compound  space group  case  theory  remark  result
anti-NiAs-type niobium mononitride  -  relaxed from the NiAs structure type  MS2  doubtful: it includes the strain energy of another functional's geometry  energy relative to the P63/mmc structure 156.8 meV/atom
Sb4N5  I4/m  -  GGA-PBEsol  -  density of states within about 0.2 eV of the Fermi level 0.266 states/eV per atom
tetragonal CoCrF6Na  P4_2nm  -  PBE+U  -  formation energy -2.83 eV/atom
trigonal ordered CdSe0.5Te0.5  P3m1  -  r2SCAN+rVV10  doubtful: it includes the strain energy of another functional's geometry  formation energy -0.59 eV/atom
B2PAs  P-4m2  -  HSE06 hybrid DFT  -  calculated band gap 1.81 eV
trigonal ordered In0.5Ga0.5Sb  P3m1  (0001) in-plane biaxial strain of -2%  CHGNet 0.3.0 (machine-learned potential)  -  lowest optical phonon at the zone centre (negative if imaginary) 19.16 cm⁻¹
orthorhombic HfNi3Zr2  Amm2  -  BLYP  -  density of states within about 0.4 eV of the Fermi level 0.806 states/eV per atom
CuAu-type BiLi  -  at 2 GPa  CHGNet 0.3.0 (machine-learned potential)  without LO-TO splitting  highest zone-center phonon 183 cm-1
TiSnO4  Cmmm  -  GGA-PBE  without LO-TO splitting  highest zone-center phonon 735 cm-1
tetragonal ordered Mg0.5Hg0.5Se  P4/mmm  at 1.5 GPa  LAK  -  volume 23.0 Å³/atom
Al5PAs4  R3m  -  GFN1-xTB (tight binding)  -  shear modulus (Hill average) 29.46 GPa; Young's modulus (Hill average) 77.18 GPa; elastic constant C11 114.7 GPa; elastic constant C12 48.30 GPa; elastic constant C13 40.19 GPa; elastic constant C33 122.5 GPa
cubic ordered InAs0.75P0.25  P-43m  (001) in-plane biaxial strain of +2.4%  PET-OMat-S (machine-learned potential)  -  volume 29.5 Å³/atom
trigonal Co8NbTa2Ti  P3m1  -  vdW-DF-C09  -  density of states within about 0.4 eV of the Fermi level 1.435 states/eV per atom; spin polarisation near the Fermi level -2.49 %; largest spin moment on one atom 0.175 μB
cubic AlO2Tl  Fd-3m  cell parameters taken from KAlO2  GLLB-SC  -  calculated smallest direct gap 4.902 eV
tetragonal ordered In0.5Al0.5Sb  P-4m2  at 2 GPa  HSE06+D3(BJ)  -  calculated band gap 1.48 eV
monoclinic Br2Cl2MnNi  C2/m  -  DFT-LDA  -  largest spin moment on one atom 4.357 μB